Calculated properties

compound & space group & case & method & remark & E$_{surf}$ [J/m²] \\
\hline
orthorhombic Ru$_2$Co$_3$ & Immm, no. 71 & (110) facet, d$_{slab}$ = 8.4 Å & HSE & doubtful: it includes the strain energy of another functional's geometry & 2.34 \\
orthorhombic GaS & Pnnm, no. 58 & (010) facet, d$_{slab}$ = 9.3 Å & LDA & doubtful: it includes the strain energy of another functional's geometry & 1.07 \\